Q: What does r2SCAN ΔSCF on r2SCAN+rVV10 geometries give for a surface Hf atom (bonded to 6 O, and to F of the adsorbate; 1.3 Å below the adsorbate-free surface's top heavy atom; one of 4 alike) beside the adsorbed product of the step WF6 → WF5* + F* on HfO₂(1̄11) (monoclinic, clean surface) (coverage 0.76 × 10¹⁴ cm⁻²) (remark: its lab check passed, but had no case like this; the product may have lower forms; less sure for a transition metal in a compound)?
A: The Hf 4f7/2 CLS relative to the substrate component is 0.18 eV, the Hf 4f7/2 core-level shift excluding final-state screening, relative to the same line of the substrate is 0.02 eV and the Hf 4f7/2 core-level shift from the substrate line (final-state part only) is 0.16 eV.